| Formula | Space group | System | experiment | Theory | Remark | Surface energy per unit area [J/m^2] |
|---|---|---|---|---|---|---|
| hafnium cobalt nickel silicide (HfCoNiSi2) | #12 | (010) surface, t_film = 7.4 Å | - | r2SCAN meta-GGA | - | 2.6 |
| tantalum niobium arsenide (TaNbAs2) | #44 | (010) surface, t_film = 6.9 Å | - | PET-MAD-S 1.6 (machine-learned potential) | - | 2.4 |
| cobalt palladium silicide (CoPdSi2) | #4 | (001) surface, t_film = 9.3 Å | - | MACE-MPA-0 (machine-learned potential) | - | 1.3 |
| β-Ga2O3 | C2/m | (100) surface, 17.9 Å film | - | MACE-MPA-0 (machine-learned potential) | - | 0.4 |
| W | Im-3m | (110) surface, 11.3 Å film | W (Im-3m): mean surface energy = 2.8 J/m² (solid-vapor surface) | WC | doubtful: it includes the strain energy of another functional's geometry | 3.5 |
| Al2GaAs3 | I-4m2 | (100) surface, 4.0 Å film | - | PET-MAD-S 1.6 (machine-learned potential) | - | 0.6 |
| SnGeN2 (010) | #46 | t_film = 3.9 Å | - | DFT (PBE) | - | 1.0 |
| intermetallic AlW2 (001) | #69 | t_film = 13.1 Å | - | EAM (force field) | - | 2.9 |
| yttrium scandium aluminum nitride (Y2ScAlN4) | #160 | (11-20) surface, t_film = 4.9 Å | - | DFT (PBE) | - | 2.3 |
| InBeN | Cmce | (001) surface, 7.5 Å film | - | r2SCAN meta-GGA | doubtful: it includes the strain energy of another functional's geometry | 1.5 |
| magnesium mercury sulfide (MgHg2S3) | #156 | (11-20) surface, t_film = 6.2 Å | - | PBEsol+D3(BJ) | doubtful: it includes the strain energy of another functional's geometry | 0.7 |
| intermetallic Sc2ZnPb (110) | #123 | t_film = 4.9 Å | - | DFT-LDA | doubtful: it includes the strain energy of another functional's geometry | 1.1 |